P63/mmc Mg(10-10) on P63/mmc MnTe(10-10), fit 3 by r2SCAN+rVV10 with HSE06 band edges (remark: this method failed a lab check: a barrier's change between two metals on one substrate) -> electron injection barrier 0.331 eV, hole injection barrier 0.734 eV